Computed values

At the r2SCAN+rVV10 shifted to the HSE06 gap level, CaMgAsBr (R-3m) shows a long-wavelength refractive index of 2.32, an electronic dielectric constant of 5.37, a real refractive index (589 nm) of 2.48, a long-wavelength Δn of 0.031, a birefringence at 589 nm of 0.054 and a V-number of 11. According to r2SCAN+rVV10 shifted to the HSE06 gap, NpCsGeI6 (C2, monoclinic) has a long-wavelength refractive index of 2.00, an electronic dielectric constant of 3.99, a real refractive index (589 nm) of 2.08, a long-wavelength Δn of 0.060, a birefringence at 589 nm of 0.083 and a V-number of 16. At the r2SCAN+rVV10 shifted to the HSE06 gap level, B3N3H6Cl6 (Pnma, orthorhombic) shows a long-wavelength refractive index of 1.68, an electronic dielectric constant of 2.81, a real refractive index (589 nm) of 1.69, a long-wavelength Δn of 0.049, a birefringence at 589 nm of 0.051 and a V-number of 60. At the r2SCAN+rVV10 shifted to the HSE06 gap level, Na3AsSe4 (I-43m, cubic) shows a long-wavelength refractive index of 2.38, an electronic dielectric constant of 5.66, a real refractive index (589 nm) of 2.60, a direct absorption onset at α = 1 μm⁻¹ of 2.50 eV, a computed onset energy in excess of the band gap E_g of 1.06 eV and a direct absorption onset at α = 10 μm⁻¹ of 3.07 eV. At the r2SCAN+rVV10 shifted to the HSE06 gap level, Ba2GeSe5 (P21/c, monoclinic) shows a long-wavelength refractive index of 2.53, an electronic dielectric constant of 6.41, a real refractive index (589 nm) of 2.84, a long-wavelength Δn of 0.178, a birefringence at 589 nm of 0.307 and a direct absorption onset at α = 1 μm⁻¹ of 2.29 eV. At the r2SCAN+rVV10 shifted to the HSE06 gap level, NbSeSBr2 (P-1, triclinic) shows a long-wavelength refractive index of 2.53, an electronic dielectric constant of 6.40, a real refractive index (589 nm) of 2.74, a long-wavelength Δn of 0.161, a birefringence at 589 nm of 0.242 and a direct absorption onset at α = 1 μm⁻¹ of 2.48 eV. According to r2SCAN+rVV10 shifted to the HSE06 gap, C4H8N6 (P21/c, monoclinic) has a long-wavelength refractive index of 1.72, an electronic dielectric constant of 2.97, a real refractive index (589 nm) of 1.76, a long-wavelength Δn of 0.255, a birefringence at 589 nm of 0.289 and a V-number of 25. At the r2SCAN+rVV10 shifted to the HSE06 gap level, PuAc2Rb3Te6 (C2/m, monoclinic) shows a long-wavelength refractive index of 2.24, an electronic dielectric constant of 5.01, a real refractive index (589 nm) of 2.38, a long-wavelength Δn of 0.125, a birefringence at 589 nm of 0.183 and a direct absorption onset at α = 1 μm⁻¹ of 2.49 eV.